Computed values

* clean (0001)-oriented α-Al₂O₃ surface, surface Al atom (bonded to 3 O, and to O of the adsorbate; 0.2 Å above the adsorbate-free surface's top heavy atom) beside reacted SiMe3(OMe) (split into C3H9OSi (on Al and O) and CH3 (on Al)), coverage 0.73 per nm²: r²SCAN ΔSCF on r²SCAN+rVV10 geometries (remark: its lab check passed, but had no case like this; its calibration, in a metal, may not carry over; other products may be lower) BE(Al 2p3/2) relative to E_vac of the surface prior to adsorption (single-line experimental calibration) 78.52 eV